Computed values

Q: What does transition-state theory on rev-vdW-DF2//r2SCAN+rVV10 give for HfI4 adsorbed on a full inhibitor layer of (dimethylamino)trimethylsilane (bound by SiMe3(NMe2) + H* → SiC3H9* + C2H7N; 2.8 per nm²), less one molecule per cell, on amorphous SiO2 with 4.1 OH/nm² (supercell area of 1.45 nm²) (remark: not checked against measurements; one patch of a glass that a learned potential made; the slab has a lower form; with estimated vibrations)?
A: The log10 of the first-order rate constant for molecular desorption in s⁻¹ at 150 °C is 12.0.

Task: estimate the transition-state theory on optB88-vdW//r2SCAN+rVV10 result for tricarbonyl(trimethylenemethane)ruthenium adsorbed on a full inhibitor layer of ethanethiol (bound by EtSH → C2H5S* + ½ H2; 6.1 per nm²), less one molecule per cell, on Cu (111), bare (supercell area of 1.48 nm²) (remark: not checked against measurements; with estimated vibrations).
Answer: log10 of the first-order rate constant for molecular desorption in s⁻¹ at 150 °C 10.6, log10 of the first-order rate constant for molecular desorption in s⁻¹ at 250 °C 11.9 and log10 of the first-order rate constant for molecular desorption in s⁻¹ at 350 °C 12.8

Q: What does transition-state theory on r2SCAN+rVV10 give for bis(ethylcyclopentadienyl)ruthenium adsorbed on a full inhibitor layer of acetic acid (bound by AcOH → C2H3O2* + ½ H2; 7.4 per nm²) on W (110), bare (supercell area of 1.48 nm²) (remark: not checked against measurements; with estimated vibrations)?
A: The log10 of the first-order rate constant for molecular desorption in s⁻¹ at 150 °C is 12.4.

Task: estimate the transition-state theory on r2SCAN+rVV10 result for (cyclopentadienyl)tris(dimethylamido)hafnium adsorbed on a full inhibitor layer of hexanethiol (bound by HexSH → C6H13S* + ½ H2; 5.7 per nm²), less one molecule per cell, on Ru (0001), bare (supercell area of 1.57 nm²) (remark: not checked against measurements; with estimated vibrations).
Answer: log10 of the first-order rate constant for molecular desorption in s⁻¹ at 150 °C 11.9

Task: estimate the transition-state theory on r2SCAN+rVV10 result for acetic acid adsorbed on Si(100)-(2×1) with H-Si-Si-H surface dimers (one H per dimer atom) (supercell area of 1.18 nm²) (remark: not checked against measurements).
Answer: log10 of the first-order rate constant for molecular desorption in s⁻¹ at 150 °C 12.8